When BiGaAlAs3 [C222_1] is calculated with DFT-PBEsol, the heat of formation is -0.07 eV atom⁻¹.

When Cu3Al3Se4S2 [Cm] is calculated with DFT-r2SCAN, the heat of formation is -0.70 eV atom⁻¹.

We ran MACE-MPA-0 (machine-learned potential) on BaB2SiS6 [P1] and found that its heat of formation is -0.87 eV atom⁻¹.

We ran DFT-r2SCAN on KAuICl [R3m] and found that its heat of formation is -1.09 eV atom⁻¹.

When MgZn3O4 [P-4m2] is calculated with BLYP, the heat of formation is -2.07 eV atom⁻¹.

We ran DFT-HSE06 on BaCaZn2Sn2 [P-3m1] and found that its heat of formation is -0.57 eV atom⁻¹.

When LiNbTe2 [P6_3/mmc] is calculated with DFT-PBEsol, the heat of formation is -0.70 eV atom⁻¹.

We ran r2SCAN+SOC on Ti2WAu [Ama2] (remark: doubtful: it includes the strain energy of another functional's geometry) and found that its heat of formation is -0.23 eV atom⁻¹.

We ran PET-OMat-S (machine-learned potential) on Hf2Co4AgAu [I4/mmm] and found that its heat of formation is -0.19 eV atom⁻¹.

When Hf4InSnN2 [P-6m2] is calculated with PET-OMat-S (machine-learned potential), the heat of formation is -1.06 eV atom⁻¹.

When pentalithium aluminate [P2/m] is calculated with TPSS, the heat of formation is -2.17 eV atom⁻¹.

We ran rSCAN on PdNi2Al [P4/mmm] (remark: doubtful: it includes the strain energy of another functional's geometry) and found that its heat of formation is -0.46 eV atom⁻¹.

We ran optB88-vdW on Cu3TaS3Te [R3m] and found that its heat of formation is -0.63 eV atom⁻¹.

When Si3Te4 [R-3m] is calculated with vdW-DF-C09 (remark: doubtful: it includes the strain energy of another functional's geometry), the heat of formation is 0.03 eV atom⁻¹.

We ran SCAN+rVV10 on HfPdGe [P-6m2] and found that its heat of formation is -0.86 eV atom⁻¹.

When TaNiTi2 [P4/mmm] is calculated with DFT-r2SCAN, the heat of formation is -0.17 eV atom⁻¹.